According to RPBE//rev-vdW-DF2, C2H2 adsorbed on Ni-terminated δ-Ni2Si(100) (axes b < a < c) (remark: the same calculation in rev-vdW-DF2 missed its lab check) has an adsorption energy (negative if bound) of -1.43 eV and a formation energy (against CH4(g) and H2(g)) of 3.11 eV.
At the ωB97M-V/SMD//B3LYP-D4 level, the second intermediate in the aqueous cleavage of the Si-Si bond of Si(OH)3-SiH3 (a cluster model of silicon) by OH⁻ (2 further explicit waters, etchant at 1 mol/L, associative path; at this point: with the bond broken and a new group on the center) shows an intrinsic atomic orbital charge on the central Si of 1.94 e and an intrinsic atomic orbital charge on the leaving Si of -0.27 e.
According to optB88-vdW//rev-vdW-DF2, Al(C2H5)(dmap) adsorbed on Al-terminated θ-CuAl2(001) (dmap: 1-dimethylamino-2-propoxide) (remark: the same calculation in rev-vdW-DF2 missed its lab check) has a formation energy (against Al(s), CH4(g), H2O(g), NH3(g) and H2(g)) of 2.60 eV.
At the r2SCAN+rVV10//rev-vdW-DF2 level, the surface reaction CH2C(a) → CHC(a) + H(a) on the Si termination of HfSi(210) (unit cell axes b < c < a) (remark: not checked against measurements) shows a reaction energy (each species adsorbed separately) of 0.55 eV.
At the CCSD(T)//PBE0-D3(BJ) level, the gas-phase reaction TiCl4 + SiH4 → TiHCl3 + SiH3Cl (remark: not checked against measurements) shows a reaction enthalpy at 298 K of 89.5 kJ/mol.
At the PBEsol ΔSCF on r2SCAN geometries level, Zn on Ga's site next to a vacancy of O in InGaZnO4 (space group P2/m) (Ga and Zn ordered in rows, charge -1, on the O site with 2 Ga at 1.88 to 2.15 Å and 2 Zn at 1.97 Å, atom: O with 1 Ga at 1.86 Å and 3 Zn at 1.95 to 2.20 Å, 2.1 Å from the defect) (remark: such values missed their lab check) shows a core-level O 1s binding-energy shift (relative to the same site in the perfect crystal) of -0.85 eV and a core-level O 1s binding-energy shift (relative to the mean over O's sites in the perfect crystal) of -0.59 eV.
At the DLPNO-CCSD(T)/CBS//B3LYP-D4 plus ωB97M-V/SMD solvation with no outer waters level, the aqueous half-reaction [Sn(OH)4(H2O)2] + 2 H⁺ + 2 e⁻ ⇌ [Sn(OH)2(H2O)] + 3 H2O (remark: the same calculation in ωB97M-V/SMD missed its lab check; the method's mean absolute error on like measurements is 0.29 V) shows a standard reduction potential vs SHE of 0.30 V.
At the rev-vdW-DF2//r2SCAN+rVV10 level, bis(cyclopentadienyl)dihydridomolybdenum adsorbed on a full inhibitor layer of acetic acid (bound by AcOH → C2H3O2* + ½ H2; 5.6 per nm²), less one molecule per cell, on bare TiN(100) slab (supercell area of 1.78 nm²) (remark: not checked against measurements) shows a molecular adsorption energy (negative if bound) of -1.00 eV.
According to r2SCAN+rVV10 + transition-state theory with a kT/h prefactor, a Si dangling bond (backed by three Si) near the interface of Si2N2O on Si(001) (1.0 Å into the Si from interface 2, total charge 0, reaction: Si• + H2 → Si-H + H) (remark: one path at one site in one model; the released atom ends up bonded, not free; an end point may not be fully relaxed; the same calculation in HSE06 missed its lab check) has a log10 of the zero-point-corrected forward rate per second (at 125 °C) of 4.8 and a log10 of the zero-point-corrected forward rate per second (at 400 °C) of 8.3.
According to HSE06 at r2SCAN's lattice, F_i-Ge_Si in silicon (Si) (defect charge +1, near-Cs geometry, strictly C1) has a mean distance from F to 2 Si neighbours (for the defect's F, 64-site cell, one k-point) of 1.741 Å.
At the B3LYP-D4/C-PCM with no outer waters level, [Ta(C2O4)(OH)3(H2O)] dissolved in water (distorted octahedral, singlet, ligand bound by 2 carboxyl O; ligand, in any protonation state: oxalate) shows a shortest bond length from Ta to the ligand's carboxyl O of 2.080 Å, a longest bond length from Ta to the ligand's carboxyl O of 2.091 Å, a shortest bond length from Ta to hydroxide of 1.894 Å, a longest bond length from Ta to hydroxide of 1.900 Å and a bond length from Ta to water of 2.284 Å.
According to r2SCAN, an O vacancy near the interface of Al2O3 on Si(001) (0.2 Å into the amorphous Al2O3 from interface 1, the upper (001) face of Si against Al2O3, total charge 0, reaction: among the atoms of the O vacancy + H2, a step that breaks Si-Si, Al-O, O-Al, O-Al and H-H and forms Si-H, Si-H, Si-H and Al-H) (remark: one path at one site in one model; not checked against measurements) has a reaction energy (final less initial state) of 0.54 eV.